Q: What does r2SCAN+rVV10 give for AuZn(110) covered by Tm(0001)?
A: The ideal work of separation is 3.24 J m⁻², the minimum atom–atom distance between film and substrate is 2.82 Å and the ΔΦ (film relative to the substrate) is -1.58 eV.

Task: estimate the a dielectric-dependent hybrid + spin-orbit coupling result for LaYO3/BaZr0.75Hf0.25O3 on LaYO3(001).
Answer: valence band offset (first layer relative to the second layer) 0.189 eV, calculated band gap of the first layer 6.857 eV and calculated band gap of the second layer 5.179 eV

Q: What does r2SCAN+rVV10 give for P4/mmm NbIr(101) on P42/mnm GeO2(110)?
A: The minimum atom–atom distance between film and substrate is 2.15 Å and the interface dipole Δ is -1.53 eV.

Task: estimate the r2SCAN+rVV10 result for LiYF4(112) with a Mo(110) overlayer.
Answer: interface spacing 2.02 Å